Calculated properties

compound	case	theory	remark	result
silicon vacancy close to the Si(001)/Si2N2O interface	5.2 Å into the Si from interface 1, at a site bonded to 4 Si	HSE06 hybrid DFT	one site in one model; one charge is only metastable; a nearby site is lower; a lower state of another sort isn't counted; this method missed its lab check; includes rebonding	defect level for the vertical transition from charge +2 to +1, measured from the silicon valence band edge 0.07 eV; reorganization energy in the final charge state, q = +2 → +1 0.22 eV; defect level for the vertical transition from charge +1 to +2, measured from the silicon valence band edge -0.37 eV; reorganization energy in the final charge state, q = +1 → +2 0.22 eV; ΔQ between the relaxed geometries of charge states +2 and +1 12.2 amu^½ Å
Si-site vacancy close to the interface of a HfO2/SiO2 bilayer on Si(001)	4.4 Å into the Si from interface 1, the upper (001) face of Si against SiO2, at a site bonded to 4 Si	HSE06 hybrid DFT	one site in one model; a nearby site is lower; a lower state of another sort isn't counted; the defect moves or rebonds away from this site; this method missed its lab check; includes rebonding	defect level for the vertical transition from charge -1 to -2, measured from the silicon valence band edge 1.18 eV; reorganization energy in the final charge state, q = -1 → -2 0.21 eV; defect level for the vertical transition from charge -2 to -1, measured from the silicon valence band edge 0.74 eV; reorganization energy in the final charge state, q = -2 → -1 0.23 eV; ΔQ between the relaxed geometries of charge states -1 and -2 8.3 amu^½ Å
silicon vacancy close to the Si(001)/Si4O5N2 interface	5.1 Å into the Si from interface 1, at a site bonded to 4 Si	HSE06 hybrid DFT	one site in one model; one charge is only metastable; this method missed its lab check; includes rebonding	defect level for the vertical transition from charge -1 to -2, measured from the silicon valence band edge 1.65 eV; reorganization energy in the final charge state, q = -1 → -2 0.40 eV; defect level for the vertical transition from charge -2 to -1, measured from the silicon valence band edge 0.91 eV; reorganization energy in the final charge state, q = -2 → -1 0.34 eV; ΔQ between the relaxed geometries of charge states -1 and -2 4.6 amu^½ Å